Computed values

binary-encounter-Bethe (BEB) theory on Hartree-Fock orbitals with an ωB97M-V threshold predicts that gaseous InHF2 (name: difluorohydridoindium) (remark: not checked against measurements) has a total electron impact ionisation cross-section at 15 eV of 0.157 Å², a total electron impact ionisation cross-section at 20 eV of 1.04 Å², a total electron impact ionisation cross-section at 30 eV of 2.68 Å², a total electron impact ionisation cross-section at 50 eV of 4.64 Å², a total electron impact ionisation cross-section at 70 eV of 5.47 Å² and a total electron impact ionisation cross-section at 100 eV of 5.84 Å².

binary-encounter-Bethe (BEB) theory on Hartree-Fock orbitals with an ωB97M-V threshold predicts that gaseous CrOF4 (name: tetrafluorooxochromium) (remark: not checked against measurements; its ionization threshold is unsure; Hartree-Fock's electronic state may differ from DFT's) has a total electron impact ionisation cross-section at 15 eV of 0.0498 Å², a total electron impact ionisation cross-section at 20 eV of 0.631 Å², a total electron impact ionisation cross-section at 30 eV of 2.89 Å², a total electron impact ionisation cross-section at 50 eV of 5.61 Å², a total electron impact ionisation cross-section at 70 eV of 6.88 Å² and a total electron impact ionisation cross-section at 100 eV of 7.61 Å².

binary-encounter-Bethe (BEB) theory on Hartree-Fock orbitals with an ωB97M-V threshold predicts that gaseous C3F8 (name: octafluoropropane) (remark: not checked against measurements; its ionization threshold is unsure) has a total electron impact ionisation cross-section at 15 eV of 0.0596 Å², a total electron impact ionisation cross-section at 20 eV of 0.399 Å², a total electron impact ionisation cross-section at 30 eV of 3.25 Å², a total electron impact ionisation cross-section at 50 eV of 7.43 Å², a total electron impact ionisation cross-section at 70 eV of 9.53 Å² and a total electron impact ionisation cross-section at 100 eV of 10.8 Å².

binary-encounter-Bethe (BEB) theory on Hartree-Fock orbitals with an ωB97M-V threshold predicts that gaseous TiF4(OH2) (name: aquatetrafluorotitanium) (remark: not checked against measurements; Hartree-Fock's electronic state may differ from DFT's) has a total electron impact ionisation cross-section at 15 eV of 0.0482 Å², a total electron impact ionisation cross-section at 20 eV of 0.690 Å², a total electron impact ionisation cross-section at 30 eV of 3.30 Å², a total electron impact ionisation cross-section at 50 eV of 6.24 Å², a total electron impact ionisation cross-section at 70 eV of 7.61 Å² and a total electron impact ionisation cross-section at 100 eV of 8.36 Å².

binary-encounter-Bethe (BEB) theory on Hartree-Fock orbitals with an ωB97M-V threshold predicts that gaseous GaF3(OMe2) (name: (dimethyl ether)trifluorogallium) (remark: not checked against measurements) has a total electron impact ionisation cross-section at 15 eV of 0.166 Å², a total electron impact ionisation cross-section at 20 eV of 1.60 Å², a total electron impact ionisation cross-section at 30 eV of 5.21 Å², a total electron impact ionisation cross-section at 50 eV of 9.22 Å², a total electron impact ionisation cross-section at 70 eV of 10.8 Å² and a total electron impact ionisation cross-section at 100 eV of 11.5 Å².

binary-encounter-Bethe (BEB) theory on Hartree-Fock orbitals with an ωB97M-V threshold predicts that gaseous Si(CF3)Cl3 (name: trichloro(trifluoromethyl)silane) (remark: not checked against measurements) has a total electron impact ionisation cross-section at 15 eV of 0.665 Å², a total electron impact ionisation cross-section at 20 eV of 3.29 Å², a total electron impact ionisation cross-section at 30 eV of 8.06 Å², a total electron impact ionisation cross-section at 50 eV of 12.7 Å², a total electron impact ionisation cross-section at 70 eV of 14.2 Å² and a total electron impact ionisation cross-section at 100 eV of 14.3 Å².

binary-encounter-Bethe (BEB) theory on Hartree-Fock orbitals with an ωB97M-V threshold predicts that gaseous SiO2 (name: silicon dioxide) (remark: not checked against measurements) has a total electron impact ionisation cross-section at 15 eV of 0.238 Å², a total electron impact ionisation cross-section at 20 eV of 1.33 Å², a total electron impact ionisation cross-section at 30 eV of 3.05 Å², a total electron impact ionisation cross-section at 50 eV of 4.63 Å², a total electron impact ionisation cross-section at 70 eV of 5.15 Å² and a total electron impact ionisation cross-section at 100 eV of 5.24 Å².

binary-encounter-Bethe (BEB) theory on Hartree-Fock orbitals with an ωB97M-V threshold gives gaseous WHF5 (name: pentafluorohydridotungsten) (remark: not checked against measurements; Hartree-Fock's electronic state may differ from DFT's) a total electron impact ionisation cross-section at 15 eV of 0.110 Å², a total electron impact ionisation cross-section at 20 eV of 0.591 Å², a total electron impact ionisation cross-section at 30 eV of 3.08 Å², a total electron impact ionisation cross-section at 50 eV of 6.02 Å², a total electron impact ionisation cross-section at 70 eV of 7.39 Å² and a total electron impact ionisation cross-section at 100 eV of 8.15 Å².